Simulation summary

formula	space group	functional	result
ordered LiI0.75Br0.25	Pmn21	r²SCAN+rVV10	formation energy -1.45 eV/atom
SrTeO3·H2O	P21/c	r²SCAN+rVV10	bulk modulus 43 GPa
MnGaBr2F	P4/mmm	r²SCAN+U	energy above hull 128 meV/atom; density 4.27 g/cm³
HfFe4Rh	F-43m	r2SCAN	states at the Fermi level 0.69 per eV per atom